Computed values

Formula, Space group, Theory, Remark, Result
Ca12Be17O29 (calcium beryllium oxide), F-43m, DD-RSH-CAM, -, computed difference between the lowest direct and fundamental band gaps (E_dir − E_g) in DD-RSH-CAM 0.00 eV
HoNi2B, Pnma, r²SCAN, -, intrinsic resistivity at 300 K 106.7 μΩ·cm
Cu2WO4, P-1, Boltzmann equation in r²SCAN, relaxed again to a b axis 6% shorter than its try's, "proportion of κ_L due to wave-like phonon tunnelling at 300 K (Boltzmann equation, r2SCAN) 30.19 %; ratio of maximum to minimum directional lattice thermal conductivity at 300 K from the Boltzmann transport equation with the r2SCAN functional 2.33; smallest principal value of the lattice thermal conductivity tensor at 300 K from the Boltzmann transport equation with r²SCAN 0.72 W/(m·K); mean ratio of phonon line width to phonon frequency at 300 K (DFT-BTE, r2SCAN) 4.01 %; direction-averaged lattice contribution to the thermal conductivity at 300 K from Boltzmann transport theory at the r2SCAN level 1.20 W/(m·K)"
Ir-Cu compound IrCu3, Pnma, r²SCAN, -, ρ 12.87 g/cm³; energy relative to the most stable decomposition products 32 meV atom⁻¹; E_coh per atom 4.67 eV per atom; density of states at the Fermi level 0.41 per eV per atom
Y5CSe4, R-3m, rev-vdW-DF2, -, volume 22.1 Å^3/atom
Na2PO3, C2/m, HSE, -, computed minimum vertical gap between the valence and conduction bands 6.43 eV; ρ 2.55 g/cm³; energy relative to the most stable decomposition products 37 meV atom⁻¹
Ba3As2P, P-62m, r²SCAN+rVV10, -, shear modulus μ 19 GPa; Young's modulus E 49 GPa
CuI2O6, P2_1, r²SCAN+U, -, "phonon mean free path at 50% cumulative lattice thermal conductivity at 300 K (BTE, r2SCAN+U) 15.3 nm; four-phonon scattering fraction for heat-carrying modes at 300 K from the Boltzmann transport equation with r2SCAN+U 13.0 %; fraction of bulk lattice thermal conductivity retained at a grain size of 50 nm (300 K, r2SCAN+U) 75 %"